DFT results

When rhombohedral Sb2Te3 (R-3m, rhombohedral) is calculated with r2SCAN+rVV10, the average electron effective mass is 0.15 m_e. When BaSrCaWO6 (P222) is calculated with r2SCAN, the distance to the convex hull is 16 meV atom⁻¹, the cohesive energy Ec is 6.14 eV atom⁻¹, the ρ is 6.29 g/cc and the formation energy E_f calculated with spin–orbit coupling (SOC) is -3.045 eV atom⁻¹. When C8H9BCuF6N4 (P4/nbm, tetragonal) is calculated with r2SCAN+rVV10, the total magnetic moment per atom is 0.00 μB per atom. We ran r2SCAN+rVV10 on InHgTlCl4 (C2/m, monoclinic) and found that its formation enthalpy is -1.06 eV atom⁻¹. When ScNi3B2 (Imma) is calculated with r2SCAN, the minimum nickel–boron bond distance d_min is 2.05 Å and the minimum scandium–boron bond distance d_min is 2.60 Å. When C4H4Cl4O3 (P21/c, monoclinic) is calculated with r2SCAN+rVV10, the me* (DOS) is 24 m_e, the conduction-band effective DOS at 300 K is 3e+21 cm^-3, the ΔE to next CB is 0.00 eV, the hole mass is 21 m_e, the mdh* is 19 m_e and the effective DOS Nv (T = 300 K) is 2e+21 cm^-3. When AlZn2Rh3 (Cmmm, orthorhombic) is calculated with r2SCAN, the minimum rhodium–aluminum bond distance d_min is 2.56 Å and the minimum rhodium–zinc bond distance d_min is 2.57 Å. When Ba3Ga2Al2 (Immm) is calculated with r2SCAN, the Al 3p PDOS per atom integrated over occupied states is 2.5 and the DOS-weighted average of E − EF over occupied Al 3p states is -2.04 eV. We ran r2SCAN on ZnRh8Cr2 (C2/m, monoclinic) and found that its total magnetic moment per atom is 0.00 μB per atom. We ran r2SCAN+rVV10 shifted to the HSE06 gap on Rb3BaMg2Cl9 (P-3m1) and found that its index of refraction at 589 nm for light polarized perpendicular to the c-axis is 1.64 and its refractive index nc at 589 nm is 1.66. We ran r2SCAN on CuPtLaCa (Amm2, orthorhombic) and found that its Fermi-level DOS projected onto Ca 3d orbitals (per eV per Ca atom) is 0.46, its Fermi-level DOS projected onto La 5d orbitals (per eV per La atom) is 1.13, its Fermi-level DOS projected onto La 4f orbitals (per eV per La atom) is 0.11, its Fermi-level DOS projected onto Pt 5d orbitals (per eV per Pt atom) is 0.13 and its Fermi-level DOS projected onto Cu 3d orbitals (per eV per Cu atom) is 0.064. When CuCaSrSi3 (Fmmm, orthorhombic) is calculated with r2SCAN, the mean atomic volume is 21.4 Å^3/atom. When PdCa6Sr2 (Fm-3m, cubic) is calculated with r2SCAN, the Sr local moment is 0.09 μB and the Pd local moment is 0.04 μB. When PuBi6O12 (R-3, rhombohedral) is calculated with r2SCAN, the mean atomic volume is 16.1 Å^3/atom. When Al4Ir3Fe (I4/mmm, tetragonal) is calculated with r2SCAN, the plasma energy ħω_p is 5.38 eV, the root-mean-square Fermi velocity is 9.38 ×10⁵ m/s, the ρλ is 16.2 ×10⁻¹⁶ Ω m², the smallest intraband plasma frequency is 5.25 eV, the highest plasma frequency ωp in any direction is 5.44 eV and the ρλ product along the best axis is 15.8 ×10⁻¹⁶ Ω m². We ran r2SCAN on La2TlIO8 (C2/m, monoclinic) and found that its mean Bader effective charge QB of Tl is 1.54 e, its mean Bader effective charge QB of La is 2.24 e, its mean Bader effective charge QB of I is 3.65 e and its mean Bader effective charge QB of O is -1.21 e. We ran r2SCAN+rVV10 on InK4I5 (R-3m, rhombohedral) and found that its formation enthalpy is -1.44 eV atom⁻¹. When C24H27N3O8SZn (P1) is calculated with r2SCAN+rVV10, the minimum oxygen–sulfur bond distance d_min is 1.44 Å and the minimum zinc–oxygen bond distance d_min is 2.04 Å. We ran r2SCAN+rVV10 on InTeS (P21/c, monoclinic) and found that its band gap pressure coefficient is -141 meV/GPa, its calculated volume deformation potential of the band gap aV is 4.97 eV and its inverse volume compressibility is 35.3 GPa. We ran r2SCAN on NbTa2Ti (F-43m, cubic) and found that its real part ε1 of the complex permittivity for 633 nm light is -2.3 and its imaginary part of the dielectric constant at a wavelength of 633 nm is 11. When UK2Si6O15 (C2/c, monoclinic) is calculated with r2SCAN+U, the Si 3p PDOS per atom integrated over occupied states is 0.9, the centroid of the occupied Si 3p PDOS (E_VBM = 0) is -7.20 eV, the O 2p PDOS per atom integrated over occupied states is 5.1 and the centroid of the occupied O 2p PDOS (E_VBM = 0) is -5.24 eV. We ran r2SCAN+U on NbCrCa2O6 (P21/c, monoclinic) and found that its mean Bader effective charge QB of Ca is 1.60 e, its mean Bader effective charge QB of Cr is 1.90 e, its mean Bader effective charge QB of Nb is 2.83 e and its mean Bader effective charge QB of O is -1.32 e. We ran r2SCAN on Pd3Y6La (Cmc21, orthorhombic) and found that its D(EF) is 0.76 per eV per atom. We ran r2SCAN+rVV10 on TiRbSe3 (P-1, triclinic) and found that its distance to the convex hull is 12 meV atom⁻¹, its cohesive energy Ec is 4.04 eV atom⁻¹ and its ρ is 4.22 g/cc. We ran r2SCAN on Zn4Ru (I4/m, tetragonal) and found that its closest Zn–Zn contact distance is 2.59 Å and its minimum ruthenium–zinc bond distance d_min is 2.63 Å. When AuCuPdSc (I-4m2, tetragonal) is calculated with r2SCAN, the Fermi-level DOS projected onto Sc 3d orbitals (per eV per Sc atom) is 0.69, the Fermi-level DOS projected onto Pd 4d orbitals (per eV per Pd atom) is 0.10, the Fermi-level DOS projected onto Cu 3d orbitals (per eV per Cu atom) is 0.068 and the Fermi-level DOS projected onto Au 5d orbitals (per eV per Au atom) is 0.041. We ran r2SCAN+U on UTl2RbCl6 (R3, rhombohedral) and found that its formation enthalpy is -1.82 eV atom⁻¹. When Ba2PbO6H6 (R-3, rhombohedral) is calculated with r2SCAN+rVV10, the Ba 5p PDOS per atom integrated over occupied states is 5.9, the centroid of the occupied Ba 5p PDOS (E_VBM = 0) is -11.50 eV, the Pb 6s PDOS per atom integrated over occupied states is 1.9, the centroid of the occupied Pb 6s PDOS (E_VBM = 0) is -5.89 eV, the Pb 6p PDOS per atom integrated over occupied states is 1.1 and the centroid of the occupied Pb 6p PDOS (E_VBM = 0) is -3.26 eV. We ran r2SCAN+U shifted to the HSE06 gap on CaLaV2O6 (Pm) and found that its index of refraction at 589 nm for light polarized 39° from the c-axis is 2.88, its refractive index at 589 nm in a direction 39° from the a axis is 1.84 and its real part of the refractive index for E ∥ b at 589 nm is 2.47. When Al3Zn4AuSr2 (P-4m2, tetragonal) is calculated with r2SCAN, the ⟨V_Bader⟩(Sr) is 19.2 Å^3, the ⟨V_Bader⟩(Au) is 27.3 Å^3, the ⟨V_Bader⟩(Zn) is 22.6 Å^3 and the ⟨V_Bader⟩(Al) is 17.4 Å^3. We ran r2SCAN on In2AuSr2 (C2/m, monoclinic) and found that its position of the reflectivity dip is 440 nm and its reflectance at the dip is 42 %. We ran r2SCAN on CuLaSi3 (Cmmm, orthorhombic) and found that its magnitude of the Cu quadrupole coupling constant is 4.65 MHz and its highest NQR transition frequency for Cu is 2.44 MHz.